alpha-quartz silica (space group #154), (10-10) face, slab thickness = 11.4 Å / revPBE+D3(BJ) / valence band maximum below the vacuum level 7.2 eV [experiment: SiO2 (amorphous): ionisation energy = 9.4 eV]